Computed values

At the SG4 level, InCuS (R-3m) (remark: doubtful: the average over energy may be far from the value at the Fermi level itself, and can even change the other way) shows an electronic density of states near the Fermi level (within about 0.4 eV) of 0.291 states/eV per atom. At the MS-PBEl level, CrRh6Pt (P4/mmm) shows an electronic density of states near the Fermi level (within about 0.2 eV) of 1.077 states/eV per atom, a spin polarization near E_F of 13.09 % and a highest spin moment of any atom of 2.342 Bohr magnetons. At the SG4 level, MgBeSnPbP4 (Ama2) shows an atomic volume of 22.4 Å³ per atom. According to SCAN, GaBN2 (P-4m2) (+1% uniaxial strain along [110]) (remark: doubtful: the result may have an error that comes from the set-up or the analysis) has a m_h* (harmonic average over directions) of 0.561 m_0. At the SevenNet-0 (machine-learned potential) level, CdAl4Sb4S (R3m) shows a c44 of 14.82 GPa, a Poisson's ratio (Voigt–Reuss–Hill average) of 0.344, a polycrystalline longitudinal sound velocity of 4.107 km/s, a polycrystalline transverse sound velocity of 2.006 km/s and an elastic-constant Debye temperature T_D of 217.2 K. At the DFT-HSE06 level, La4PTe3 (I4/mmm) shows a computed VBM–CBM gap of 0.00 eV. According to PET-OMat-S (machine-learned potential), Hf2Co2Ag (P4/mbm) has a c44 of 59.22 GPa, a Poisson's ratio (Voigt–Reuss–Hill average) of 0.343, a polycrystalline longitudinal sound velocity of 4.193 km/s, a polycrystalline transverse sound velocity of 2.050 km/s and an elastic-constant Debye temperature T_D of 271.2 K. According to DFT-HSE06, NaIn2Br3 (C2/m) (C2 order with 50% unlike pairs) has an atomic volume of 33.9 Å³ per atom. According to DFT-PBEsol, CsCdCoH6 (P312) (at 9 GPa) has a conduction-band effective mass of 0.86 m_0. At the DFT-r2SCAN level, ordered In0.75Ga0.25As0.5Sb0.5 (Pmm2) (+1.5% biaxial strain in the (001) plane) shows a computed VBM–CBM gap of 0.00 eV. At the DFT-PBEsol level, LaSm5IrSe2 (Amm2) shows a net magnetic moment μ of 3.62 μ_B/atom. According to DFT-PBEsol, PbLiSeF (P4/nmm) has an elastic-constant Debye temperature T_D of 236.3 K. According to DFT-PBEsol, LiBi2NbO6 (P21/c) (remark: without LO-TO splitting) has a highest phonon wavenumber at q = 0 (without LO–TO splitting) of 679 1/cm. According to DFT-PBEsol, ScZrP2 (P4/mmm) has a minimum optical phonon frequency ω_min at the Γ point (imaginary modes negative) of 138.7 1/cm. At the HSE12s level, Pt6Cu2Zn (Fmmm) (on the lattice of Au6Cu2Zn) (remark: doubtful: it relaxed to a cell whose proportions differ from the given one's by over 8%) shows an electronic density of states near the Fermi level (within about 0.2 eV) of 0.461 states/eV per atom. At the PET-OMat-S+D3(BJ) (machine-learned potential) level, Be4ZnSe5 (I-4m2) shows a minimum optical phonon frequency ω_min at the Γ point (imaginary modes negative) of 67.05 1/cm.